Calculations on the (010) surface of MnCo4Pb6 (Cm) with r²SCAN (remark: perhaps lowered by a distortion) yield a surface formation energy of 0.43 J/m^2.
Calculations on the (0001) surface of AlB2-type MgB2 (P6/mmm) with r²SCAN yield a surface formation energy of 2.09 J/m^2.
Calculations on the (110) surface of AgCd2AlS4 (I-42m) with r2SCAN+rVV10 yield a surface formation energy of 0.65 J/m^2.
With r²SCAN, we obtain for the (021) facet of monoclinic Hf3SnO8 (P2) a surface formation energy of 1.61 J/m^2.